Computed values

hybrid DFT (HSE06) predicts that Sn on W's site beside an adatom of H in free-standing monolayer 2H-WSe2 (remark: the same atoms are lower as another defect; a lower bound, as the guest's own compounds aren't counted; not checked against measurements) has a neutral formation energy under W-rich conditions, with Sn from α-Sn and H from H$_2$ gas of 4.85 eV and a neutral formation energy under Se-rich conditions, with Sn from α-Sn and H from H$_2$ gas of 2.91 eV.
r2SCAN + T-matrix gives Gd on Zn's site in ZnInGaO4 (R3m) (ordered model, charge +1) (remark: not checked against measurements; the defect's scattering is probably a little low; a charged defect's resonance can depend on the cell's size; the real, disordered material conducts heat much less well) a ν$_{res}$, lowest resonant scattering frequency of phonons, sharp or broad, from phase shifts of 2.1 THz.
rev-vdW-DF2 gives the band of the symmetric W-O stretch of O bonded to Mo and two W (mixed with the Mo-O stretch of O bonded to Mo and two W; one mode per cell) at the reacting site before the step MoO2Cl* → MoO2* + Cl* (earlier: MoO2Cl2 dissociates at its bond to Cl) on bare W(110) (1.1 nm² cell) (remark: such values missed their lab check in r2SCAN+rVV10; other bonds also changed, which the equation doesn't show) a wave number (harmonic) of 427 cm⁻¹.
DFT (r2SCAN) gives a freestanding NW (wire axis ∥ [2-1-10], D = 0.98 nm) of Al$_3$Pt$_2$ (P-3m1) (wire stoichiometry Al$_{12}$Pt$_8$, 20 atoms in the 1D unit cell, temperature 300 K, axial current flow) (remark: not checked against measurements; partly reconstructed from the ideal cut) a Sharvin conductance of 8.23 G₀, an area-normalized ballistic conductance of 0.843 ×10¹⁵ S/m², a ballistic conductance per unit area relative to bulk of 1.74 and a σ/σ$_{bulk}$ in the constant relaxation time approximation with τ = τ$_{bulk}$ of 1.09.
DD-PBE0 on HSE06 geometries predicts that F on N's site next to F on N's site in wurtzite GaN (P63mc) (charge +1, spin 1/2, about C1 symmetry, nucleus: N with 4 Ga at 1.94 to 1.95 Å, 1.95 Å from the atom with the most spin) (remark: this charge is never the stable one; the sign means little, as η is near 1) has a ¹⁴N nuclear quadrupole coupling constant of 0.24 MHz.
r2SCAN molecular dynamics gives the recoil ejection of H2O from the surface of SiO$_2$(0001) (α-quartz) with 9.7 geminal silanols/nm², post-modified with 1.4 HF/nm² (single trajectory, 0.7655 eV kick to the whole H$_2$O along the outward normal, not covalently bound, H topmost, 1.44 nm² surface cell at 0 K) (remark: may be off, as the trajectory didn't conserve energy well) an atomic-sphere magnetic moment of the H$_2$O group at t = 19.3 fs of 0.00 Bohr magnetons, an atomic-sphere magnetic moment of the H$_2$O group at t = 38.8 fs of 0.00 Bohr magnetons, an atomic-sphere magnetic moment of the H$_2$O group at t = 62.8 fs of 0.00 Bohr magnetons and an atomic-sphere magnetic moment of the H$_2$O group at t = 91.3 fs of 0.00 Bohr magnetons.
DLPNO-CCSD(T)/CBS//B3LYP-D4 plus ωB97M-V/SMD solvation gives the aqueous oxidation of the Si-Si bond of SiH(OH)2-SiH3 (a cluster model of silicon) by H2O2 with HF (3 further explicit waters, etchant at 1 mol/L, its parts already together, multistep oxidation) (remark: this method missed its lab check) a Gibbs free energy barrier at 25 °C (largest rise from the reactants or any preceding minimum) of 88.8 kJ mol⁻¹ and a log10 of the Eyring rate constant per bond (s⁻¹) at 25 °C and 1 M preassociated etchant of -2.8.
DFT (r2SCAN) gives ZnTe (F-43m) (tensile axis ∥ [110], all other σ$_{ij}$ = 0) (remark: this method missed its lab check) an ideal strength in tension (first peak of the true stress vs. strain curve) of 7.70 GPa and a ratio of theoretical strength to Young's modulus (σ$_{th}$/E) of 0.113.